DFT results

Compound & Case & Theory & Remark & Hf 4f7/2 core-electron binding energy (CEBE) from the adsorbate-free substrate's vacuum level on a scale anchored to one measured line [eV] \\
\hline
hydroxylated monoclinic HfO$_2$($\bar{1}$11) surface (2.3 terminal OH/nm², 2.3 bridging OH/nm²) & surface Hf atom (bonded to 6 O, and to O of the adsorbate; 1.8 Å below the adsorbate-free surface's top heavy atom) beside intact adsorbed HCOOH, adsorbed at a surface density of 0.76 × 10¹⁴ per cm² & HSE06 ΔSCF on r2SCAN+rVV10 geometries & its lab check passed, but had no case like this; its calibration, in a metal, may not carry over; at best metastable, as a reacted form is lower; less sure for a transition metal in a compound & 21.55 \\